Computed values

Formula  Space group  Case  Method  Work function φ [eV]
C15 NbCr2  Fd-3m  (100) surface, ending in Nb over 2 Cr  r2SCAN meta-GGA  3.9
V4GeC2As  P-6m2  (0001) surface, ending in As over V  r2SCAN meta-GGA  5.4
C14 Cr2Ta  -  (10-11) surface plane, terminated by Ta over 2 Cr  r2SCAN meta-GGA  4.4
cubic Zn13Ba  No. 226  (100) surface plane, terminated by Ba over 2 Zn  r2SCAN meta-GGA  2.1